[LAK] Nb5C2N3 [C2/m]: density of states within about 0.2 eV of the Fermi level = 0.408 states/eV per atom
[r2SCAN] ZrHfSi2 [Pmmm]: density of states within about 0.2 eV of the Fermi level = 0.412 states/eV per atom
[optB88-vdW] LiYAgP2 [#47], ε_[010] = +2%, uniaxial: density of states within about 0.2 eV of the Fermi level = 0.348 states/eV per atom
[PBEsol] LaCoPS [#129]: density of states within about 0.2 eV of the Fermi level = 0.661 states/eV per atom, spin polarisation near the Fermi level = 13.49 %, largest spin moment on one atom = 0.390 μB